Calculated properties

crystal, symmetry, method, minimum optical phonon frequency ω_min at the Γ point (imaginary modes negative) [cm-1], ρph(300 K) in the ab plane [micro-ohm cm], ρph(300 K) along c [micro-ohm cm], electron-phonon coupling constant λ, average distance an electron travels between collisions at room temperature [nm]
tetragonal La3 Mg1 N1, P4/mmm, PBEsol, 80.71, 35.78, 48.95, 0.583, 3.581